Calculated properties

* gas-phase reaction MoO2Cl2 → MoO2Cl + Cl: PBE0-D3(BJ) d(Mo-Cl) to the leaving ligand in the reactant 2.246 angstrom, summed Wiberg-Mayer bond order to the departing ligand 0.85, compliance-based force constant of the bond that breaks 282 N/m, Q_Bader(L), L = leaving ligand, reactant geometry -0.49 e, bond snapping energy (electronic, unrelaxed fragments) 430 kJ mol⁻¹
* a shorted capacitor of polar (Pca21) Hf0.5Zr0.5O2 (111) between Ru(0001) electrodes, 6 cation planes thick, ordered alloy, hcp Ru strained to fit the film, abrupt single-domain model, polarization counted from cubic fluorite, with 1 O added for each outermost cation at its top interface, polarized toward the top interface: PBEsol on r²SCAN+rVV10 geometries (remark: the same calculation in HSE06 missed its lab check) electron barrier height for polarization directed away from the interface 1.62 eV, electron barrier height for polarization directed toward the interface 2.28 eV, hole barrier Φh at the interface with negative bound polarization charge 2.41 eV, hole SBH at the interface on the head side of the polarization vector 1.75 eV
* pristine Mo(110), reaction Mo(CO)6 → Mo(CO)5* + CO* at a full inhibitor layer of pyridine (bound by pyridine → C5H4N* + ½ H2; 4.6 per nm²), less one molecule per cell,, simulation cell cross-section 1.54 nm²: optB88-vdW//r²SCAN+rVV10 (remark: not checked against measurements; the top may be a constrained point on the way into the layer) saddle-point energy relative to the isolated reactants -0.22 eV, ΔETS, inhibited minus uninhibited surface, each at its best site 4.10 eV
* (110)-oriented SrTiO3/LaAlO3 perovskite superlattice, 3 and 1 cation planes in turn, stress-free, space group Pmma, pseudocubic axes a ≤ b, single domain at 0 K and fixed strain: PBEsol (remark: the same calculation in r2SCAN+rVV10 missed its lab check; its symmetry isn't settled; omits the quantum motion that keeps real SrTiO3 non-polar) effective dielectric permittivity across the layers for a field swing of ±1 MV/cm 103, change in cross-plane polarization from 0 to 1 MV/cm 9.01 μC cm⁻², out-of-plane ESD at 1 MV/cm 4.40 J/cm³